First-principles data

P incorporated on the Si sublattice (site 1 of 3) in SiO2 (space group #12) (1 of 12 replaced) was studied in Hartree-Fock, where its net magnetic moment of the simulation cell (spin only) equals 1 Bohr magnetons and its max. atomic spin moment ms equals 0.136 Bohr magnetons.
Within DFT (r2SCAN), TlAsF6 (space group #148) is found to have a formation energy per atom of -2.3 eV per atom.
Zn substituting for Hg in Sr2HgO2Br2 (space group C2/m) (1 in 4) was studied in hybrid DFT (HSE06), where its substitution energy equals -1.5 eV.
A neutral missing Au atom (next to 10 Au and 2 Pt) in Au3Pt (space group #47) (32-atom host supercell) was studied in DFT (r2SCAN), where its density of states within about 0.4 eV of the Fermi energy equals 0.418 states/eV per atom.
NiIrTiSc (space group #216) was studied in hybrid DFT (HSE06), where its density of states within about 0.4 eV of the Fermi energy equals 0.577 states/eV per atom.
HfZrW2C4 (space group C2/m) was studied in DFT (r2SCAN), where its shortest nearest-neighbor distance equals 2.190 Å.
The (10-10) surface of Pb2Sn4S3Se3 (space group P-3m1) (3.6 Å film) was studied in hybrid DFT (HSE06), where its valence band maximum below the vacuum level equals 4.9 eV.
Pt incorporated on the Pd sublattice (site 6 of 7) in Pd13B2 (space group #2) (1 of 26 replaced) was studied in SevenNet-0 (machine-learned potential), where its substitution energy equals -0.1 eV.
Ta5TiGe3 (space group #146) was studied in DFT (r2SCAN), where its density of states within about 0.4 eV of the Fermi energy equals 0.460 states/eV per atom and its max. Γ phonon freq. (computed cell) equals 278.1 cm⁻¹.
A neutral missing Cu atom in Cu2MgGeSe4 (space group #121) (32-atom supercell, referenced to the pure elements) was studied in AM05 (remark: doubtful: it includes the strain energy of another functional's geometry), where its ΔEf equals 0.4 eV.
A neutral missing Al atom in AlRhIrMg (space group #216) (32-atom host supercell) was studied in hybrid DFT (HSE06), where its density of states within about 0.4 eV of the Fermi energy equals 0.293 states/eV per atom.
Within r2SCAN+D3(BJ), Bi incorporated on the Sb sublattice (3-fold site) in Sb2AsSe2 (space group #12) (1 of 12 replaced) is found to have a calculated energy of the lowest unoccupied state relative to the highest occupied state of 0.117 eV.
A neutral missing Sc atom (13-fold site) in Au2Sc3Mg (space group #123) (54-atom host supercell) was studied in rMS-RPBEl, where its density of states within about 0.4 eV of the Fermi energy equals 0.746 states/eV per atom.
Within DFT (PBEsol), NpRh2Ge2 (space group I4/mmm) is found to have a density of states within about 0.2 eV of the Fermi energy of 1.828 states/eV per atom, a degree of spin polarisation around EF of 75.10 % and a max. atomic spin moment ms of 3.631 Bohr magnetons.
Within MACE-MPA-0 (machine-learned potential), a neutral missing Ga atom in GaRu5Zr4 (space group #123) (40-atom supercell, referenced to the pure elements) is found to have a ΔEf of 3.0 eV.
Within PET-OMAD-S (machine-learned potential), SnGe3C (space group #8) is found to have a volume of 20 Å³ per atom.